Simulation summary

## trigonal SiTe [P-3m1, #164]
rev-vdW-DF2 results
volume: 27.9 Å³ per atom